Calculated properties

Compound & Symmetry & System & Functional & Remark & Result \\
\hline
SnCdSSe & Pm & - & rev-vdW-DF2 & - & density of states within about 0.2 eV of the Fermi level 0.087 states/eV per atom \\
GeSn$_{3}$C$_{4}$ & Pmm2, orthorhombic & - & LDA & - & density of states within about 0.2 eV of the Fermi level 0.272 states/eV per atom \\
Ni$_{4}$FeRu$_{3}$ & R-3m, rhombohedral & at 7.5 GPa & PBEsol & - & density of states within about 0.2 eV of the Fermi level 1.440 states/eV per atom; spin polarisation near the Fermi level -13.36 %; largest spin moment on one atom 2.437 μB \\
IrPt$_{2}$PdSi$_{4}$ & Pm, monoclinic & +3% uniaxial strain along [001], other dimensions held & LDA & - & density of states within about 0.2 eV of the Fermi level 0.270 states/eV per atom \\
rocksalt TiN & Fm-3m, cubic & +2% biaxial strain in the (110) plane, other dimensions held & PBE & - & density of states within about 0.2 eV of the Fermi level 0.453 states/eV per atom; mean Fermi velocity 6.646 10⁵ m/s; energy relative to the unstrained cell 15.20 meV/atom; mean in-plane stress, positive in tension 11.96 GPa \\
SnTe$_{2}$ & P6$_{3}$mc, hexagonal & - & PBE+D3(BJ) & doubtful & density of states within about 0.2 eV of the Fermi level 0.521 states/eV per atom \\
PbSnCdS$_{3}$ & I4mm, tetragonal & - & PBE & - & density of states within about 0.2 eV of the Fermi level 0.043 states/eV per atom \\
ZrTi$_{3}$Si$_{4}$ & Pm, monoclinic & -3% uniaxial strain along [010] & r2SCAN & - & density of states within about 0.2 eV of the Fermi level 0.295 states/eV per atom \\
CdSnSbCl & Amm2, orthorhombic & - & AM05 & - & density of states within about 0.2 eV of the Fermi level 0.294 states/eV per atom; mean Fermi velocity 7.565 10⁵ m/s \\
TaVRe & Imma, orthorhombic & - & PBE & - & density of states within about 0.2 eV of the Fermi level 0.882 states/eV per atom \\
GaAlO3 & Pm-3m & - & r2SCAN & - & density of states within about 0.2 eV of the Fermi level 0.371 states/eV per atom \\
FeAg3 & Pm-3m & on the lattice of AlAg3 & PBEsol & - & density of states within about 0.2 eV of the Fermi level 1.632 states/eV per atom; mean Fermi velocity 2.121 10⁵ m/s; spin polarisation near the Fermi level -79.27 %; largest spin moment on one atom 2.997 μB \\
FeCo2Pd & P4mm & - & PBE & - & density of states within about 0.2 eV of the Fermi level 0.865 states/eV per atom; mean Fermi velocity 3.342 10⁵ m/s; spin polarisation near the Fermi level -62.37 %; largest spin moment on one atom 2.805 μB \\
GaSn & Imm2, orthorhombic & +2% biaxial strain in the (001) plane, other dimensions held & PBE & - & density of states within about 0.2 eV of the Fermi level 0.516 states/eV per atom; energy relative to the unstrained cell 5.860 meV/atom; mean in-plane stress, positive in tension 1.863 GPa \\
NaPt$_{3}$B & P6/mmm, hexagonal & - & PBE & - & density of states within about 0.2 eV of the Fermi level 0.306 states/eV per atom \\
HfMoSi$_{2}$C$_{4}$ & P3m1, trigonal & -3% biaxial strain in the (0001) plane, other dimensions held & PBE & doubtful & density of states within about 0.2 eV of the Fermi level 0.256 states/eV per atom \\